{"formula": "ZnWO4", "sg": "P2/c", "case": "Pd substituting for Zn, 1 in 4", "xc": "WC", "net spin magnetisation per cell [μB]": 2, "maximum site-projected spin moment [μB]": 1.189}
{"formula": "Rb₂LiAsO₄", "sg": "Cmc2₁, No. 36", "case": "N_O (site 3 of 3), 1 of 24 replaced", "xc": "DFT-PBEsol", "net spin magnetisation per cell [μB]": 1, "maximum site-projected spin moment [μB]": 0.591}
{"formula": "Ba3Fe2SnO9", "sg": "P4/mmm", "case": "neutral O vacancy (site 4 of 4), 30-atom cell", "xc": "DFT-r2SCAN", "net spin magnetisation per cell [μB]": 17.98, "maximum site-projected spin moment [μB]": 3.856}
{"formula": "CsCuS", "sg": "Cmcm, No. 63", "case": "S_Cu×, supercell size: 36 atoms", "xc": "DFT (LDA)", "remark": "doubtful", "net spin magnetisation per cell [μB]": 0.000, "maximum site-projected spin moment [μB]": 0.000}
{"formula": "RbCrSe₂", "sg": "R3m, No. 160", "case": "Vac_Se× (site 1 of 2), supercell size: 28 atoms", "xc": "DFT-r2SCAN", "net spin magnetisation per cell [μB]": 23, "maximum site-projected spin moment [μB]": 3.569}
{"formula": "Ag3PS4", "sg": "Pmn21", "case": "Cr substituting for Ag (site 1 of 2), 1 in 12", "xc": "r2SCAN+rVV10", "net spin magnetisation per cell [μB]": 5, "maximum site-projected spin moment [μB]": 3.981}
{"formula": "Zn₂SiO₅", "sg": "Cm, No. 8", "case": "Al_Zn, 1 of 8 replaced", "xc": "r2SCAN+D3(BJ)-ATM", "net spin magnetisation per cell [μB]": 1, "maximum site-projected spin moment [μB]": 0.504}
{"formula": "chalcopyrite-type CuPN₂", "case": "Bi_Cu, 1 of 8 replaced", "xc": "WC", "net spin magnetisation per cell [μB]": 0.000, "maximum site-projected spin moment [μB]": 0.000}
{"formula": "HgGaTeI", "case": "Ge_Ga in a sheet, 1 of 9 replaced", "xc": "DFT-HSE06", "remark": "doubtful", "net spin magnetisation per cell [μB]": 1}
{"formula": "hexagonal tungstia", "sg": "P6/mmm, No. 191", "case": "Cu_W, 11.1% Cu-doped", "xc": "DFT-r2SCAN", "net spin magnetisation per cell [μB]": 5, "maximum site-projected spin moment [μB]": 1.133}
{"formula": "Cs5CuO2Te", "sg": "P4/mmm", "case": "Zn substituting for Cu, 1 in 4", "xc": "DFT-PBEsol", "remark": "doubtful: the moment doesn't fit the electron count, so bands are partly filled on this k-mesh", "net spin magnetisation per cell [μB]": 0.750, "maximum site-projected spin moment [μB]": 0.009}
{"formula": "KLiRhF₆", "sg": "P312, No. 149", "case": "Vac_F×, supercell size: 27 atoms", "xc": "DFT-PBEsol", "net spin magnetisation per cell [μB]": 2, "maximum site-projected spin moment [μB]": 0.495}
{"formula": "ordered W₀.₅Mo₀.₅S₀.₅Te₁.₅", "sg": "Cm, No. 8", "case": "vanadium dopant on a tungsten site, 1 of 4 replaced", "xc": "HISS", "remark": "doubtful", "net spin magnetisation per cell [μB]": 1, "maximum site-projected spin moment [μB]": 1.575}
{"formula": "ordered Hg₀.₅Zn₀.₅S₀.₇₅Se₀.₂₅", "sg": "Pm, No. 6", "case": "Vac_Zn× (next to 3 S and 1 Se), supercell size: 32 atoms", "xc": "DFT-PBEsol", "remark": "doubtful", "net spin magnetisation per cell [μB]": 0.137, "maximum site-projected spin moment [μB]": 0.039}
{"formula": "PoO₂ (polonium(IV) oxide)", "sg": "Fm3̄m, No. 225", "case": "Sb_Po, 1 of 16 replaced", "xc": "PBEsol+D3(BJ)", "net spin magnetisation per cell [μB]": 0.999, "maximum site-projected spin moment [μB]": 0.247}
{"formula": "Y₅Ru₂O₁₂", "sg": "C2/m, No. 12", "case": "Fe_Ru, 1 of 4 replaced", "xc": "mBEEF", "net spin magnetisation per cell [μB]": 12, "maximum site-projected spin moment [μB]": 3.370}
{"formula": "MgCd₃Zn₂O₆", "sg": "Pm, No. 6", "case": "Fe_Zn (site 1 of 2), 1 of 4 replaced", "xc": "WC", "remark": "doubtful: the moment doesn't fit the electron count, so bands are partly filled on this k-mesh", "net spin magnetisation per cell [μB]": 4.794, "maximum site-projected spin moment [μB]": 3.832}
{"formula": "monoclinic wolframite scandium orthoniobate", "case": "Pb_Nb, 1 of 4 replaced", "xc": "r2SCAN+rVV10", "net spin magnetisation per cell [μB]": 1, "maximum site-projected spin moment [μB]": 0.151}
{"formula": "ordered GaP₀.₅As₀.₅", "sg": "Pmc2₁, No. 26", "case": "Vac_As× (site 1 of 2), supercell size: 32 atoms", "xc": "DFT (LDA)", "remark": "doubtful", "net spin magnetisation per cell [μB]": 0.279, "maximum site-projected spin moment [μB]": 0.026}
{"formula": "Cu3PS4", "sg": "Pmn21", "case": "Sb substituting for S (site 2 of 3), 3.12% Sb", "xc": "r2SCAN+D3(BJ)", "net spin magnetisation per cell [μB]": 1, "maximum site-projected spin moment [μB]": 0.166}
{"formula": "cubic perovskite strontium metasilicate", "case": "Y_Sr, 1 of 8 replaced", "xc": "DFT-r2SCAN", "remark": "doubtful", "net spin magnetisation per cell [μB]": 0.407, "maximum site-projected spin moment [μB]": 0.026}
{"formula": "LiCl₂", "sg": "P1̄, No. 2", "case": "Vac_Cl× (1-fold site), supercell size: 24 atoms", "xc": "mTASK", "net spin magnetisation per cell [μB]": 1.003, "maximum site-projected spin moment [μB]": 0.528}
{"formula": "RbFeS₂", "sg": "Immm, No. 71", "case": "Mg_Fe, 1 of 8 replaced", "xc": "DFT-PBEsol", "remark": "doubtful: the moment doesn't fit the electron count, so bands are partly filled on this k-mesh", "net spin magnetisation per cell [μB]": 4.121, "maximum site-projected spin moment [μB]": 2.818}
{"formula": "B4 magnesium selenide", "case": "Ir_Mg, 4.17% Ir-doped", "xc": "DFT-r2SCAN", "net spin magnetisation per cell [μB]": 3, "maximum site-projected spin moment [μB]": 1.731}